Calculated properties

* IrHoSi (Pnma): r²SCAN interband ε2 (0.5 eV) 28, interband ε2 (0.75 eV) 21, interband ε2 (1 eV) 22, interband ε2 (1.25 eV) 22, interband ε2 (1.5 eV) 20, interband ε2 (2 eV) 12
* Sc2Ti2CBi2 (I4/mmm): r²SCAN calculated band gap 0.00 eV